Computed values

| formula | space group | system | functional | result |
|---|---|---|---|---|
| LBO (lithium triborate) | - | (110) slab | r²SCAN | surface energy 0.79 J/m² |
| Ni2GeSi | #59 | - | r²SCAN | bulk modulus 164 GPa |
| langbeinite-type Rb2Mg2W3O12 | - | - | r²SCAN | density 5.04 g/cm³; energy above competing phases 12 meV/atom; cohesive energy 5.85 eV/atom |
| Ba2HgSe2 | #129 | - | r2SCAN+rVV10 | density 6.22 g/cm³; energy above competing phases 73 meV/atom; cohesive energy 3.96 eV/atom |
| Ni3Al4O9 | #2 | - | r²SCAN | formation energy -2.48 eV per atom |
| Li11Ti5O16 | #2 | - | r²SCAN | bulk modulus 113 GPa |
| Ti2Nb3O7(PO4)3 | #13 | - | r²SCAN | formation energy -2.80 eV per atom |
| niobium pentachloride | #12 | - | r2SCAN+rVV10 | bulk modulus 13 GPa |
| Ta7Ni18Pd3 | #59 | (001) slab, no spin | r²SCAN | work function 4.69 eV |
| Ca2C3 | C2/m | - | r2SCAN+rVV10 | volume 14.4 Å³ per atom |
| Ir2ZnGe2 | #116 | - | r²SCAN | magnetic moment 0.00 μB per atom |
| In8ZrRu(BO3)10 | #1 | - | r²SCAN | energy above competing phases 44 meV/atom |